{"formula": "Hf3BC2", "sg": "I4/mmm, tetragonal", "case": "pressure: 4 GPa", "xc": "rev-vdW-DF2", "density of states within about 0.2 eV of the Fermi energy [states/eV per atom]": 0.268}